Q: What does r2SCAN+rVV10 give for the silver tungsten selenide Ag2WSe4 in #121?
A: The D_calc is 6.38 g/cc, the decomposition energy ΔE_d (compound minus competing phases) is 94 meV per atom and the crystal binding energy relative to isolated atoms is 3.88 eV per atom.

Q: What does the study of doping limits (r2SCAN+rVV10, against HSE06's band edges) give for Ag2CdGeS4 in #7?
A: The n-type doping limit (E_CBM − E_F) is 0.48 eV and the p-type doping limit above the VBM is 0.48 eV.

Task: estimate the HSE06 result for Lu2MgS4 thiospinel.
Answer: computed minimum direct band gap 2.88 eV

Task: estimate the r2SCAN result for the (011) surface of gamma-Y2Si2O7 in P21/c.
Answer: surface energy 1.29 J/m²

Q: What does r2SCAN give for a (10-10) slab of manganese germanide Mn12Ge5 in #155?
A: The r2SCAN-calculated oxygen adsorption energy ΔE_O is -1.52 eV, the r2SCAN-calculated nitrogen adsorption energy ΔE_N is -1.52 eV and the r²SCAN adsorption energy difference ΔE_N* − ΔE_O* is -0.001 eV.

Q: What does r2SCAN give for Ag2HgGeSe4(001) surface in #121 (remark: on (001), next to Ag and Se)?
A: The r2SCAN E_act for surface dissociation of H2 (gas-phase initial state) is 1.632 eV, the r²SCAN co-adsorption energy of adjacent H2 fragments is 1.54 eV and the DFT-r2SCAN transition-state energy for bond cleavage in H2 is 1.63 eV.

Task: estimate the r2SCAN result for the lithium dysprosium oxide LiDyO2 in #62 (remark: 4f moments left out).
Answer: magnetic moment 0.00 Bohr magnetons per atom

Task: estimate the r2SCAN result for Ti3PtN in Cmcm.
Answer: formation energy per atom -1.32 eV per atom

Q: What does RPBE give for intermetallic Ti2NbSn(110) surface in #225 (slab: large)?
A: The H adsorption energy (RPBE) is -1.015 eV.

Task: estimate the r2SCAN+rVV10 result for Ho2CF2 in #164.
Answer: formation energy per atom -2.80 eV per atom

Task: estimate the HSE06 without spin-orbit coupling, averaged at 300 K, over all directions result for the aluminum bismuth phosphide Al27BiP26 in #216 (carriers: holes).
Answer: direction-averaged hole mass m_h* from HSE06 without SOC 0.76 m_0

Task: estimate the r2SCAN result for the bismuth titanium niobium oxide Bi3TiNbO9 in #4.
Answer: bulk modulus K 74 GPa